LDA run on tetragonal Co5SbTe2 (No. 139) (remark: doubtful: it includes the strain energy of another functional's geometry) finished: E_form = 0.0 eV per atom
HSE06 run on Re9CN2 (P-62m) finished: cell volume per atom = 12 Å^3/atom
r2SCAN run on tetragonal Ga2S2Te (No. 109), under biaxial strain of +0.75% in the (110) plane (remark: without LO-TO splitting) finished: top zone-centre optical mode = 381 cm^-1
PBEsol run on tetragonal Mg2Y3Sc (No. 123), -3% strain applied along the [100] axis finished: cell volume per atom = 27 Å^3/atom